## initially bare Si(111), with adatoms and rest atoms (2×2), after adsorbing 5.9 HF per nm², 1.53 nm² cell
rev-vdW-DF2//r2SCAN+rVV10 results
remark: a rebuilt layer, which a real surface needn't reach; r2SCAN+rVV10 missed its lab check on level shifts
surface-modification-induced change in vacuum level relative to the electrostatic potential at the slab center: 0.66 eV

## RuCp2 adsorbed on graphite(0001), associative (non-dissociative) adsorption at 0.77 nm⁻²
RPBE-D3//r2SCAN+rVV10 results
remark: not checked against measurements
adsorption energy, negative when adsorption is favourable: -0.54 eV

## amorphous In-Ga-Zn oxide (In:Ga:Zn = 2:3:1), O atom (bonded to 1 In, 1 Ga and 1 Zn; 3.51 Å from the defect) at an O vacancy holding one H (charge +1; as H on metal; the missing O was bonded to 1 In and 2 Ga; nearest metals Ga at 1.6 Å, In at 2.5 Å, Ga at 2.8 Å, Ga at 2.8 Å and In at 3.2 Å)
r2SCAN results
remark: such values missed their lab check; a learned potential made the glass; includes a lasting rearrangement of the glass
¹⁷O C_Q: -4.02 MHz
quadrupole asymmetry parameter η: 0.88

## α-cristobalite SiO2(101) with 4.9 single silanols per nm², reaction O-Zr(MeCp)2(OMe)* + NH3 → O-Zr(MeCp)2(NH2)* + MeOH (co-reactant's ligand exchange; following O-H* + Zr(MeCp)2Me(OMe) → O-Zr(MeCp)2(OMe)* + CH4; the grafted Zr is bonded to one O of the surface), 1.63 nm² cell
r2SCAN+rVV10 results
ΔZPE‡ relative to the adsorbed pre-reaction complex: 0.01 eV
ZPE(TS) − ZPE(separated reactants): 0.09 eV
ZPE correction to the pre-reaction adsorption energy: 0.08 eV
ΔZPE (separated reactants → separated products): 0.01 eV